DFT results

Cr3N2 in I4/mmm | r²SCAN | formation energy from the elements -0.6 eV per atom
CaSc2Pt3 in P4/mmm | r²SCAN | formation energy from the elements -1.2 eV per atom
Cs3HClF in P21/m | r2SCAN+rVV10 | formation energy from the elements -1.8 eV per atom
SrYMn2O6 in Pmn21 | r2SCAN+U | formation energy from the elements -2.8 eV per atom
Ca2Ir3PdAs4 in P-4m2 | r²SCAN | formation energy from the elements -0.7 eV per atom
Ca2PdZn6 in P-3m1 | r²SCAN | formation energy from the elements -0.4 eV per atom
Sr3TcN3 in R-3 | r²SCAN | formation energy from the elements -0.9 eV per atom
ThPuS2 in R-3m | r²SCAN | formation energy from the elements -2.1 eV per atom
Zr5AlSb2 in I4/mcm | r²SCAN | formation energy from the elements -0.8 eV per atom
Ni9InAl2 in P4/mmm | r²SCAN | formation energy from the elements -0.3 eV per atom
CdMnTeO6 in P-31c | r2SCAN+U | formation energy from the elements -1.5 eV per atom
Rb3InP2 in P-1 | r2SCAN+rVV10 | formation energy from the elements -0.5 eV per atom
Ba2CaSe3 in Fddd | r2SCAN+rVV10 | formation energy from the elements -2.3 eV per atom
NaSrRhH6 in F-43m | r²SCAN | formation energy from the elements -0.6 eV per atom
MnOCl3 in P42/mnm | r2SCAN+U+rVV10 | formation energy from the elements -0.8 eV per atom
MgRuGa in Cmcm | r²SCAN | formation energy from the elements -0.3 eV per atom
Y10Ge3Si3 in P-62m | r²SCAN | formation energy from the elements -0.9 eV per atom
Y6Ag5Sb in Immm | r²SCAN | formation energy from the elements -0.5 eV per atom
CaCu5In7 in Imm2 | r²SCAN | formation energy from the elements -0.1 eV per atom
Y4SnBiN in Cmcm | r2SCAN+rVV10 | formation energy from the elements -1.2 eV per atom
LaCu2Zn2 in I4/mmm | r²SCAN | formation energy from the elements -0.2 eV per atom
BaSr2Pd2 in Cmc21 | r2SCAN+rVV10 | formation energy from the elements -0.5 eV per atom
AgNO3 in Pbca | r²SCAN | formation energy from the elements -0.3 eV per atom; vs measured: formation enthalpy = -124.4 kJ/mol (298 K)
C15H15NO3 in P21 | r2SCAN+rVV10 | formation energy from the elements -0.2 eV per atom
YCo2B6 in Immm | r²SCAN | formation energy from the elements -0.5 eV per atom
Yb3InC in Pm-3m | r²SCAN | formation energy from the elements -0.4 eV per atom
Ba8RhPd2 in C2/m | r2SCAN+rVV10 | formation energy from the elements -0.2 eV per atom
CsBiCdTe3 in Cmcm | r2SCAN+rVV10 | formation energy from the elements -0.7 eV per atom
AgPdF4 in P21/c | r²SCAN | formation energy from the elements -1.4 eV per atom
Sr8Pd2Au in C2/m | r²SCAN | formation energy from the elements -0.4 eV per atom
Fe2Ni3Pd4 in C2/m | r²SCAN | formation energy from the elements 0.0 eV per atom
Ca2PdGa6 in P-3m1 | r²SCAN | formation energy from the elements -0.5 eV per atom